DFT results

PET-OMat, Reuss's bound at 300 K (on a structure that the potential relaxed and DFT didn't) run on CeNiAl2 (Cmcm, No. 63) finished: KR (300 K, MLIP) = 65 GPa